Computed values

gaseous La(tBu)Cl2, name: (tert-butyl)dichlorolanthanum by binary-encounter-Bethe (BEB) theory on Hartree-Fock orbitals with an ωB97M-V threshold (remark: not checked against measurements; Hartree-Fock's electronic state may differ from DFT's) → peak total electron-impact ionisation cross-section 22.2 Å², peak position of the electron-impact ionization cross section 70 eV